Computed values

r2SCAN meta-GGA gives an O atom (bonded to 3 In and 1 Zn at 1.90 to 2.24 Å) in amorphous InGaZnO4 of low density (4.75 g/cm³) (defect-free, quenched sample 6) (remark: such values missed their lab check; a learned potential made the glass) an oxygen-17 quadrupolar coupling C_Q of 1.86 MHz and an EFG asymmetry parameter η of 0.41. DD-PBE0 on HSE06 geometries gives the complex formed by C incorporated on the Si sublattice and an O vacancy defect (C_Si–Vac_O) in alpha-quartz SiO2 [P3_221] (charge +1, spin 1/2, about C1 symmetry, nucleus: O with 2 Si at 1.62 Å, 1.62 Å from the atom with the most spin, the higher in isotropic coupling's size of 2 such) (remark: this charge is never the stable one) an isotropic part of the ¹⁷O hyperfine tensor of -93.6 MHz, an anisotropic ¹⁷O hyperfine coupling constant b (A∥ = a + 2b) of -8.16 MHz, a ¹⁷O quadrupole coupling constant of -5.52 MHz and a Voronoi spin population of the atom of 0.059 electrons.